Calculations on the aqueous conversion of [Hf(HPO4)2(OH)(H2O)2]⁻ (pentagonal bipyramidal, singlet, ligand bound by 4 phosphoryl O, protonated at phosphoryl O ×2) to [Hf(HPO4)(H2PO4)(OH)2(H2O)2]⁻ (pentagonal bipyramidal, singlet, ligand bound by 3 phosphoryl O, protonated at phosphoryl O ×3) (balanced by liquid water; ligand, in any protonation state: phosphate) with ωB97M-V/SMD//B3LYP-D4 with no outer waters (remark: not checked against measurements) yield a standard-state Gibbs free energy change (25 °C) of 10.3 kJ mol⁻¹.
Calculations on the aqueous conversion of [GeF(OH)(H2O)2] (seesaw, singlet) to [GeF(OH)] (bent, singlet) (atom balance closed with H2O(liq)) with PBE0-D3(BJ)/SMD//B3LYP-D4 with no outer waters (remark: not checked against measurements) yield a standard-state Gibbs free energy change (25 °C) of -1.1 kJ mol⁻¹.
With ωB97M-V/SMD//B3LYP-D4 with no outer waters, we obtain for the aqueous conversion of [MoO(C2O4)(OH)(H2O)2] (distorted octahedral, doublet, ligand bound by 2 carboxyl O) to [MoO(C2HO4)(OH)2(H2O)2] (octahedral, doublet, ligand bound by 1 carboxyl O, protonated at carboxyl O) (balanced by liquid water; ligand, in any protonation state: oxalate) (remark: not checked against measurements) a standard-state Gibbs free energy change (25 °C) of 29.0 kJ mol⁻¹.
Calculations on the aqueous conversion of [Cd(HSO4)(H2O)5]⁺ (octahedral, singlet, ligand bound by 1 sulfuryl O, protonated at sulfuryl O) to [Cd(HSO4)(H2O)6]⁺ (capped octahedral, singlet, ligand bound by 1 sulfuryl O, protonated at sulfuryl O) (balanced by liquid water; ligand, in any protonation state: sulfate) with ωB97M-V/SMD//B3LYP-D4 with no outer waters (remark: not checked against measurements) yield a standard-state Gibbs free energy change (25 °C) of 7.9 kJ mol⁻¹.
With r2SCAN-D4/SMD//B3LYP-D4 with no outer waters, we obtain for the aqueous conversion of [Ba(H2PO4)(H2O)8]⁺ (capped square antiprismatic, singlet, ligand bound by 1 phosphoryl O, protonated at phosphoryl O ×2) to [Ba(H2PO4)(H2O)7]⁺ (dodecahedral, singlet, ligand bound by 1 phosphoryl OH, protonated at coordinated phosphoryl O and phosphoryl O) (balanced by liquid water; ligand, in any protonation state: phosphate) (remark: not checked against measurements) a standard-state Gibbs free energy change (25 °C) of -7.7 kJ mol⁻¹.
Calculations on the aqueous conversion of [Ta(C6H4O2)2(OH)2]⁻ (distorted octahedral, singlet, ligand bound by 4 phenolic O) to [Ta(C6H4O2)2(OH)2(H2O)]⁻ (pentagonal bipyramidal, singlet, ligand bound by 4 phenolic O) (balanced by liquid water; ligand, in any protonation state: catecholate) with ωB97M-V/SMD//B3LYP-D4 with no outer waters (remark: not checked against measurements) yield a standard-state Gibbs free energy change (25 °C) of 26.5 kJ mol⁻¹.
Calculations on the aqueous conversion of [Sn(C3H4N2)2(H2O)3]²⁺ (square pyramidal, singlet, ligand bound by 2 ring N, protonated at ring N ×2) to [Sn(C3H4N2)2(H2O)2]²⁺ (seesaw, singlet, ligand bound by 2 ring N, protonated at ring N ×2) (balanced by liquid water; ligand, in any protonation state: pyrazole) with ωB97M-V/SMD//B3LYP-D4 with 12 explicit outer waters and a learned potential's vibrations (remark: not checked against measurements; unsure by about 10 kJ/mol; a structure keeps a stray imaginary mode) yield a standard-state Gibbs free energy change (25 °C) of 14.0 kJ mol⁻¹.
Calculations on the aqueous conversion of [Fe(NO3)(OH)(H2O)4] (octahedral, quintet, ligand bound by 1 O) to [Fe(NO3)(OH)(H2O)3] (octahedral, quintet, ligand bound by 2 O) (balanced by liquid water; ligand, in any protonation state: nitrate) with PBE0-D3(BJ)/SMD//B3LYP-D4 with no outer waters (remark: not checked against measurements) yield a standard-state Gibbs free energy change (25 °C) of -10.4 kJ mol⁻¹.
With ωB97M-V/SMD//B3LYP-D4 with 12 explicit outer waters and a learned potential's vibrations, we obtain for the aqueous conversion of [Hf(C2H3NO2)(OH)4]²⁻ (octahedral, singlet, ligand bound by 1 O on N and 1 carbonyl O) to [Hf(C2H4NO2)(OH)5]²⁻ (octahedral, singlet, ligand bound by 1 O on N, protonated at amide N) (balanced by liquid water; ligand, in any protonation state: acetohydroxamate) (remark: not checked against measurements; unsure by about 10 kJ/mol) a standard-state Gibbs free energy change (25 °C) of 8.0 kJ mol⁻¹.
With PBE0-D3(BJ)/SMD//B3LYP-D4 with no outer waters, we obtain for the aqueous conversion of [GaI2(H2O)4]⁺ (octahedral, singlet) to [GaI2(H2O)2]⁺ (tetrahedral, singlet) (atom balance closed with H2O(liq)) (remark: not checked against measurements) a standard-state Gibbs free energy change (25 °C) of -0.2 kJ mol⁻¹.
With LC-ωPBE-D3(BJ)/SMD//B3LYP-D4 with no outer waters, we obtain for the aqueous conversion of [TeO3]²⁻ (trigonal pyramidal, singlet) to [TeO2(OH)2]²⁻ (seesaw, singlet) (atom balance closed with H2O(liq)) (remark: not checked against measurements) a standard-state Gibbs free energy change (25 °C) of 15.5 kJ mol⁻¹.
Calculations on the aqueous conversion of [Hf(C5H9NO2)(OH)4(H2O)] (octahedral, singlet, ligand bound by 1 carboxyl O, protonated at amine N) to [Hf(C5H8NO2)(OH)3(H2O)] (octahedral, singlet, ligand bound by 1 amine N and 1 carboxyl O) (balanced by liquid water; ligand, in any protonation state: L-prolinate) with r2SCAN-D4/SMD//B3LYP-D4 with no outer waters (remark: not checked against measurements) yield a standard-state Gibbs free energy change (25 °C) of -3.9 kJ mol⁻¹.
Calculations on the aqueous conversion of [Bi(CH3N5)(OH)2(H2O)3]⁺ (distorted octahedral, singlet, ligand bound by 1 ring N, protonated at ring N) to [Bi(CH3N5)(OH)2(H2O)]⁺ (seesaw, singlet, ligand bound by 1 ring N, protonated at ring N) (balanced by liquid water; ligand, in any protonation state: 5-aminotetrazolate) with LC-ωPBE-D3(BJ)/SMD//B3LYP-D4 with no outer waters (remark: not checked against measurements) yield a standard-state Gibbs free energy change (25 °C) of -22.9 kJ mol⁻¹.
With PBE0-D3(BJ)/SMD//B3LYP-D4 with no outer waters, we obtain for the aqueous conversion of [Sc(SO4)(OH)(H2O)5] (pentagonal bipyramidal, singlet, ligand bound by 1 sulfuryl O) to [Sc(SO4)(OH)(H2O)4] (octahedral, singlet, ligand bound by 1 sulfuryl O) (balanced by liquid water; ligand, in any protonation state: sulfate) (remark: not checked against measurements) a standard-state Gibbs free energy change (25 °C) of -22.5 kJ mol⁻¹.
With PBE0-D3(BJ)/SMD//B3LYP-D4 with no outer waters, we obtain for the aqueous conversion of [La(SO4)(H2O)8]⁺ (capped square antiprismatic, singlet, ligand bound by 1 sulfuryl O) to [La(SO4)(H2O)7]⁺ (capped square antiprismatic, singlet, ligand bound by 2 sulfuryl O) (balanced by liquid water; ligand, in any protonation state: sulfate) (remark: not checked against measurements) a standard-state Gibbs free energy change (25 °C) of -12.7 kJ mol⁻¹.
With ωB97M-V/SMD//B3LYP-D4 with 12 explicit outer waters and a learned potential's vibrations, we obtain for the aqueous conversion of [Mg(C4H5O6)(H2O)5]⁺ (octahedral, singlet, ligand bound by 1 carboxyl O, protonated at alcohol O ×2 and carboxyl O) to [Mg(C4H5O6)(H2O)4]⁺ (octahedral, singlet, ligand bound by 1 alcohol OH and 1 carboxyl O, protonated at alcohol O, carboxyl O and coordinated alcohol O) (balanced by liquid water; ligand, in any protonation state: L-tartrate) (remark: not checked against measurements; unsure by about 10 kJ/mol) a standard-state Gibbs free energy change (25 °C) of 7.0 kJ mol⁻¹.
Calculations on the aqueous conversion of [Cu(C3H4N2)2(OH)(H2O)2]⁺ (square pyramidal, doublet, ligand bound by 2 ring N, protonated at ring N ×2) to [Cu(C3H4N2)2(OH)(H2O)]⁺ (square planar, doublet, ligand bound by 2 ring N, protonated at ring N ×2) (balanced by liquid water; ligand, in any protonation state: imidazole) with LC-ωPBE-D3(BJ)/SMD//B3LYP-D4 with no outer waters (remark: not checked against measurements) yield a standard-state Gibbs free energy change (25 °C) of -2.7 kJ mol⁻¹.
With LC-ωPBE-D3(BJ)/SMD//B3LYP-D4 with no outer waters, we obtain for the aqueous conversion of [La(NO3)(OH)(H2O)6]⁺ (distorted dodecahedral, singlet, ligand bound by 1 O) to [La(NO3)(OH)(H2O)4]⁺ (pentagonal bipyramidal, singlet, ligand bound by 2 O) (balanced by liquid water; ligand, in any protonation state: nitrate) (remark: not checked against measurements) a standard-state Gibbs free energy change (25 °C) of -16.7 kJ mol⁻¹.
With ωB97M-V/SMD//B3LYP-D4 with no outer waters, we obtain for the aqueous conversion of [Ce(H2PO2)(H2O)7]²⁺ (dodecahedral, doublet, ligand bound by 1 O) to [Ce(H2PO2)(H2O)8]²⁺ (capped square antiprismatic, doublet, ligand bound by 1 O) (balanced by liquid water; ligand, in any protonation state: hypophosphite) (remark: not checked against measurements) a standard-state Gibbs free energy change (25 °C) of -0.2 kJ mol⁻¹.
With LC-ωPBE-D3(BJ)/SMD//B3LYP-D4 with no outer waters, we obtain for the aqueous conversion of [Ti(C5H7O2)2(H2O)2]²⁺ (octahedral, singlet, ligand bound by 4 carbonyl O) to [Ti(C5H7O2)2(H2O)3]²⁺ (capped trigonal prismatic, singlet, ligand bound by 4 carbonyl O) (balanced by liquid water; ligand, in any protonation state: acetylacetonate) (remark: not checked against measurements) a standard-state Gibbs free energy change (25 °C) of 24.3 kJ mol⁻¹.
Calculations on the aqueous conversion of [Hg(C5H7O2)(H2O)3]⁺ (roughly seesaw, singlet, ligand bound by 1 C) to [Hg(C5H7O2)(H2O)2]⁺ (T-shaped, singlet, ligand bound by 1 C) (balanced by liquid water; ligand, in any protonation state: acetylacetonate) with PBE0-D3(BJ)/SMD//B3LYP-D4 with no outer waters (remark: not checked against measurements) yield a standard-state Gibbs free energy change (25 °C) of -1.0 kJ mol⁻¹.
Calculations on the aqueous conversion of [WO2(C6H5O)(OH)2]⁻ (trigonal bipyramidal, singlet, ligand bound by 1 phenolic O) to [WO2(C6H5O)(OH)2(H2O)]⁻ (octahedral, singlet, ligand bound by 1 phenolic O) (balanced by liquid water; ligand, in any protonation state: phenolate) with ωB97M-V/SMD//B3LYP-D4 with no outer waters (remark: not checked against measurements) yield a standard-state Gibbs free energy change (25 °C) of 10.5 kJ mol⁻¹.